Calculated properties

When Li₂Si₂O₅ (Ccc2) is calculated with DFT-HSE06, the κ_L along the highest-κ_L direction (BTE, HSE06, 300 K) is 10.24 W/m·K.

We ran DFT-HSE06 on AgHg₂InS₄ (I-42m) (temperature: 300) and found that its κ_L along the highest-κ_L direction (BTE, HSE06, 300 K) is 1.07 W/m·K, its mean lattice contribution to the thermal conductivity at 300 K with all elements monoisotopic (Boltzmann equation, HSE06) is 1.06 W/m·K, its relative contribution of four-phonon processes to the scattering of heat-carrying modes at 300 K, from the Boltzmann transport equation with HSE06 is 36.9 %, its phonon mean free path at 50% cumulative lattice thermal conductivity at 300 K (BTE, HSE06) is 39.9 nm, its phonon thermal conductivity along a at 300 K from the BTE with HSE06 force constants is 1.07 W/m·K and its phononic thermal conductivity κ_ph parallel to the crystallographic b axis at 300 K from the BTE at the HSE06 level is 1.07 W/m·K.

When double perovskite Ca₃TeO₆ is calculated with DFT-HSE06, the κ_L along the highest-κ_L direction (BTE, HSE06, 300 K) is 3.12 W/m·K.

We ran DFT-HSE06 on NiSO4 (Cmcm) (temperature: 300) (remark: without scattering by spins) and found that its κ_L along the highest-κ_L direction (BTE, HSE06, 300 K) is 9.42 W/m·K, its mean lattice contribution to the thermal conductivity at 300 K with all elements monoisotopic (Boltzmann equation, HSE06) is 8.03 W/m·K, its phonon thermal conductivity along a at 300 K from the BTE with HSE06 force constants is 9.42 W/m·K, its phononic thermal conductivity κ_ph parallel to the crystallographic b axis at 300 K from the BTE at the HSE06 level is 7.66 W/m·K and its lattice thermal conductivity along the c axis at 300 K (BTE, HSE06) is 6.58 W/m·K.

When α-Ga₄GeO₈ (C2/m) is calculated with DFT-HSE06, the κ_L along the highest-κ_L direction (BTE, HSE06, 300 K) is 22.12 W/m·K and the increase in lattice thermal conductivity on isotopic purification at 300 K (HSE06) is 1.21 %.

We ran DFT-HSE06 on La₂MgSnO₆ (P2₁/c) and found that its κ_L along the highest-κ_L direction (BTE, HSE06, 300 K) is 4.92 W/m·K.

When SrHfO3 (Pnma) is calculated with DFT-HSE06, the κ_L along the highest-κ_L direction (BTE, HSE06, 300 K) is 4.48 W/m·K.

We ran HSE06+D3 on Mg₂Ga₂S₅ (P-3m1) (temperature: 300) and found that its κ_L along the highest-κ_L direction (BTE, HSE06, 300 K) is 16.22 W/m·K, its mean lattice contribution to the thermal conductivity at 300 K with all elements monoisotopic (Boltzmann equation, HSE06) is 11.90 W/m·K, its relative contribution of four-phonon processes to the scattering of heat-carrying modes at 300 K, from the Boltzmann transport equation with HSE06 is 7.3 %, its phonon mean free path at 50% cumulative lattice thermal conductivity at 300 K (BTE, HSE06) is 48.6 nm, its phonon thermal conductivity along a at 300 K from the BTE with HSE06 force constants is 16.22 W/m·K and its phononic thermal conductivity κ_ph parallel to the crystallographic b axis at 300 K from the BTE at the HSE06 level is 16.22 W/m·K.

We ran DFT-HSE06 on CsNaTiO₃ (Cmcm) (temperature: 300) and found that its κ_L along the highest-κ_L direction (BTE, HSE06, 300 K) is 6.42 W/m·K, its mean lattice contribution to the thermal conductivity at 300 K with all elements monoisotopic (Boltzmann equation, HSE06) is 3.68 W/m·K, its relative contribution of four-phonon processes to the scattering of heat-carrying modes at 300 K, from the Boltzmann transport equation with HSE06 is 13.0 %, its phonon mean free path at 50% cumulative lattice thermal conductivity at 300 K (BTE, HSE06) is 7.1 nm, its phonon thermal conductivity along a at 300 K from the BTE with HSE06 force constants is 2.94 W/m·K and its phononic thermal conductivity κ_ph parallel to the crystallographic b axis at 300 K from the BTE at the HSE06 level is 1.64 W/m·K.

When stannite CuZn2GaSe4 (I-42m) is calculated with DFT-HSE06, the κ_L along the highest-κ_L direction (BTE, HSE06, 300 K) is 9.21 W/m·K.

When Rb₂InGe₄As₇ (Cm) (temperature: 300) is calculated with DFT-HSE06, the κ_L along the highest-κ_L direction (BTE, HSE06, 300 K) is 2.61 W/m·K, the mean lattice contribution to the thermal conductivity at 300 K with all elements monoisotopic (Boltzmann equation, HSE06) is 1.24 W/m·K, the relative contribution of four-phonon processes to the scattering of heat-carrying modes at 300 K, from the Boltzmann transport equation with HSE06 is 18.0 %, the phonon mean free path at 50% cumulative lattice thermal conductivity at 300 K (BTE, HSE06) is 8.2 nm, the phonon thermal conductivity along a at 300 K from the BTE with HSE06 force constants is 0.24 W/m·K and the phononic thermal conductivity κ_ph parallel to the crystallographic b axis at 300 K from the BTE at the HSE06 level is 2.61 W/m·K.

When zincblende ZnS (F-43m) (temperature: 300, grain: 20) is calculated with DFT-HSE06, the κ_L along the highest-κ_L direction (BTE, HSE06, 300 K) is 35.35 W/m·K, the mean lattice contribution to the thermal conductivity at 300 K with all elements monoisotopic (Boltzmann equation, HSE06) is 39.47 W/m·K, the relative contribution of four-phonon processes to the scattering of heat-carrying modes at 300 K, from the Boltzmann transport equation with HSE06 is 17.7 %, the phonon mean free path at 50% cumulative lattice thermal conductivity at 300 K (BTE, HSE06) is 305.6 nm, the phonon thermal conductivity along a at 300 K from the BTE with HSE06 force constants is 35.35 W/m·K and the phononic thermal conductivity κ_ph parallel to the crystallographic b axis at 300 K from the BTE at the HSE06 level is 35.35 W/m·K. As measured, ZnS (F-43m) has a thermal conductivity of 26.6 W/(m K) (cubic, single crystal, 298 K).

We ran DFT-HSE06 on InGeO₃ (P-31m) and found that its κ_L along the highest-κ_L direction (BTE, HSE06, 300 K) is 22.07 W/m·K.

When calcium ferrite-type SrIn₂O₄ is calculated with DFT-HSE06, the κ_L along the highest-κ_L direction (BTE, HSE06, 300 K) is 9.56 W/m·K.

When ZnPtO₃ (R3c) (temperature: 300) is calculated with DFT-HSE06, the κ_L along the highest-κ_L direction (BTE, HSE06, 300 K) is 18.56 W/m·K, the mean lattice contribution to the thermal conductivity at 300 K with all elements monoisotopic (Boltzmann equation, HSE06) is 18.16 W/m·K, the relative contribution of four-phonon processes to the scattering of heat-carrying modes at 300 K, from the Boltzmann transport equation with HSE06 is 7.4 %, the phonon mean free path at 50% cumulative lattice thermal conductivity at 300 K (BTE, HSE06) is 124.8 nm, the phonon thermal conductivity along a at 300 K from the BTE with HSE06 force constants is 17.62 W/m·K and the phononic thermal conductivity κ_ph parallel to the crystallographic b axis at 300 K from the BTE at the HSE06 level is 17.62 W/m·K.

We ran DFT-HSE06 on ordered BeSe₀.₅S₀.₅ (P-4m2) and found that its κ_L along the highest-κ_L direction (BTE, HSE06, 300 K) is 92.94 W/m·K and its increase in lattice thermal conductivity on isotopic purification at 300 K (HSE06) is 34.1 %.

When ordered Mg₀.₅Zn₀.₅SiP₂ (I-4) is calculated with DFT-HSE06, the κ_L along the highest-κ_L direction (BTE, HSE06, 300 K) is 19.58 W/m·K.

We ran DFT-HSE06 on Cd₃BeS₄ (Pmn2₁) (temperature: 300) and found that its κ_L along the highest-κ_L direction (BTE, HSE06, 300 K) is 6.77 W/m·K, its mean lattice contribution to the thermal conductivity at 300 K with all elements monoisotopic (Boltzmann equation, HSE06) is 6.70 W/m·K, its relative contribution of four-phonon processes to the scattering of heat-carrying modes at 300 K, from the Boltzmann transport equation with HSE06 is 12.2 %, its phonon mean free path at 50% cumulative lattice thermal conductivity at 300 K (BTE, HSE06) is 196.7 nm, its phonon thermal conductivity along a at 300 K from the BTE with HSE06 force constants is 6.52 W/m·K and its phononic thermal conductivity κ_ph parallel to the crystallographic b axis at 300 K from the BTE at the HSE06 level is 6.20 W/m·K.

When CuMgV₂O₇ (Cc) (temperature: 300) is calculated with DFT-HSE06 (remark: without scattering by spins), the κ_L along the highest-κ_L direction (BTE, HSE06, 300 K) is 2.64 W/m·K, the mean lattice contribution to the thermal conductivity at 300 K with all elements monoisotopic (Boltzmann equation, HSE06) is 2.12 W/m·K, the phonon thermal conductivity along a at 300 K from the BTE with HSE06 force constants is 1.83 W/m·K, the phononic thermal conductivity κ_ph parallel to the crystallographic b axis at 300 K from the BTE at the HSE06 level is 2.08 W/m·K and the lattice thermal conductivity along the c axis at 300 K (BTE, HSE06) is 2.63 W/m·K.

We ran DFT-HSE06 on wurtzite ZnSe (P6₃mc) and found that its κ_L along the highest-κ_L direction (BTE, HSE06, 300 K) is 17.11 W/m·K.

We ran DFT-HSE06 on kesterite-type Cu₂ZnSnS₄ (temperature: 300) and found that its κ_L along the highest-κ_L direction (BTE, HSE06, 300 K) is 8.91 W/m·K, its mean lattice contribution to the thermal conductivity at 300 K with all elements monoisotopic (Boltzmann equation, HSE06) is 8.59 W/m·K, its relative contribution of four-phonon processes to the scattering of heat-carrying modes at 300 K, from the Boltzmann transport equation with HSE06 is 17.9 %, its phonon mean free path at 50% cumulative lattice thermal conductivity at 300 K (BTE, HSE06) is 261.1 nm, its phonon thermal conductivity along a at 300 K from the BTE with HSE06 force constants is 8.33 W/m·K and its phononic thermal conductivity κ_ph parallel to the crystallographic b axis at 300 K from the BTE at the HSE06 level is 8.33 W/m·K. When Cu2ZnSnS4 (I-4) is measured, the thermal conductivity is 4.72 W/(m K) (300 K).

We ran DFT-HSE06 on Cd₂BeTe₃ (Cmc2₁) (temperature: 300) and found that its κ_L along the highest-κ_L direction (BTE, HSE06, 300 K) is 5.32 W/m·K, its mean lattice contribution to the thermal conductivity at 300 K with all elements monoisotopic (Boltzmann equation, HSE06) is 5.12 W/m·K, its relative contribution of four-phonon processes to the scattering of heat-carrying modes at 300 K, from the Boltzmann transport equation with HSE06 is 15.6 %, its phonon mean free path at 50% cumulative lattice thermal conductivity at 300 K (BTE, HSE06) is 193.5 nm, its phonon thermal conductivity along a at 300 K from the BTE with HSE06 force constants is 4.76 W/m·K and its phononic thermal conductivity κ_ph parallel to the crystallographic b axis at 300 K from the BTE at the HSE06 level is 5.02 W/m·K.

We ran DFT-HSE06 on MgGa₂SnN₄ (I-42m) and found that its κ_L along the highest-κ_L direction (BTE, HSE06, 300 K) is 72.67 W/m·K.

When Y2BeO4 (Pnma) (temperature: 300) is calculated with DFT-HSE06, the κ_L along the highest-κ_L direction (BTE, HSE06, 300 K) is 5.24 W/m·K, the mean lattice contribution to the thermal conductivity at 300 K with all elements monoisotopic (Boltzmann equation, HSE06) is 4.16 W/m·K, the relative contribution of four-phonon processes to the scattering of heat-carrying modes at 300 K, from the Boltzmann transport equation with HSE06 is 13.8 %, the phonon mean free path at 50% cumulative lattice thermal conductivity at 300 K (BTE, HSE06) is 28.0 nm, the phonon thermal conductivity along a at 300 K from the BTE with HSE06 force constants is 3.58 W/m·K and the phononic thermal conductivity κ_ph parallel to the crystallographic b axis at 300 K from the BTE at the HSE06 level is 5.24 W/m·K.